Calculated properties

Crystal  Space group  Case  Method  Remark  Result
LaCu2GeSi  I4mm  -  N12  -  density of states within about 0.4 eV of the Fermi energy 0.299 states/eV per atom
Al2RhRu  Fm-3m  -  optB88-vdW  doubtful  density of states within about 0.4 eV of the Fermi energy 0.385 states/eV per atom
Mn2TaSi  Fm-3m  -  r2SCAN  -  density of states within about 0.4 eV of the Fermi energy 0.624 states/eV per atom; near-E_F spin polarization -88.54 %; largest atomic spin magnetic moment 0.656 μB
Sn3Ge13  Cm  neutral Ge vacancy (site 7 of 13), 48-atom cell  r2SCAN  doubtful: a label or description may not fit the structure that was computed  density of states within about 0.4 eV of the Fermi energy 0.156 states/eV per atom